* hexagonal tantalum molybdenum nitride (Ta₂MoN₃) in P6̄m2, (112̄0) face, 8.7 Å thick film: HISS calculated band gap 0.00 eV
* Mg2CdZn3S6 in Cm, Br substituting for S (next to 2 Cd and 2 Zn), 1 in 12: DFT (r2SCAN) lattice constant a 20.77 Å, lattice constant b 3.917 Å, lattice constant c 6.497 Å, mean distance from the doped site to its 4 nearest neighbours 2.804 Å, change in volume per atom 2.411 %
* monoclinic CsAuSe₂S in C2/c, neutral missing Se atom (VSe), 30 atoms per supercell: HSEsol calculated widest gap near the Fermi level 1.959 eV, calculated gap between filled and empty levels 1.959 eV
* Co₃AuSn₂ intermetallic, (101̄0)-oriented slab, thickness: approx. 11 Å, indexing: ordered cell, substitution: Bi for outermost Sn: DFT-PBEsol work function 4.16 eV
* VCo2Si3 in R3m, (11-20) surface, 3.7 Å film: DFT-PBEsol density of states within about 0.2 eV of the Fermi level 0.850 states/eV per atom
* tetragonal potassium thallium tantalum selenide (KTl₂TaSe₄) in I4̄2m, neutral missing Se atom (VSe), 32-atom simulation cell, with respect to the elemental phases: DFT-PBEsol formation energy 3.90 eV
* orthorhombic HfTaNb₆ intermetallic in Amm2, Mn on the Ta site (MnTa), dopant: Mn, 16.7%: DFT-PBEsol density of states within about 0.4 eV of the Fermi level 1.346 states/eV per atom
* rhombohedral SrZrPI(112̄0) slab in R3m, 8.1 Å thick film: HSE12 (remark: doubtful) calculated band gap 0.41 eV